{"compound": "HfTi2N2O", "space_group": "I4mm", "method": "DFT (LDA)", "average volume per atom [Å^3/atom]": 10.0}
{"compound": "ZrGe2Si3N8", "space_group": "Pm", "method": "SCAN", "remark": "doubtful: it includes the strain energy of another functional's geometry", "excess enthalpy over a mechanical mixture of Pm Ge3Si3N8 and Pm Zr3Si3N8 [meV/atom]": 42.18}
{"compound": "ordered As2Se0.5S2.5", "system": "2D sheet", "method": "DFT-PBE", "electron affinity (EA) [eV]": 3.76}
{"compound": "ilmenite-type MnNiO3 (0001)", "space_group": "R-3", "system": "13.7 Å thick", "method": "DFT-PBE", "remark": "not the ground state; doubtful", "electron affinity (EA) [eV]": 4.62}
{"compound": "Hf4TiC2N3", "space_group": "Cm", "system": "Ta substituting for Hf (site 2 of 4), 1 in 12", "method": "PET-MAD-S 1.6 (machine-learned potential)", "substitution energy E_sub [eV]": 0.63}
{"compound": "In2BPAs2", "space_group": "I-4m2", "system": "Ge-on-B substitution (GeB), on 1 of 5 sublattice sites", "method": "DFT-PBE", "lattice parameter along the a axis [Å]": 4.000, "cell length c [Å]": 17.62, "average distance from the dopant site to its 4 nearest neighbors [Å]": 2.680, "relative change in volume per atom [%]": 3.678}
{"compound": "TiMo (010)", "space_group": "Cmmm", "system": "13.9 Å thick", "method": "EAM (force field)", "surface energy γ [J m⁻²]": 1.76}
{"compound": "HfZrCN", "space_group": "P3m1", "method": "PET-MAD-S 1.6 (machine-learned potential)", "bulk modulus K [GPa]": 222}